{"formula": "Sr single atom + 2 V_S2 (adjacent columns) in free-standing 1H-WS2 monolayer", "xc": "r2SCAN+rVV10", "remark": "not checked against measurements", "out-of-plane migration barrier through the layer from the landing site [eV]": 5.03}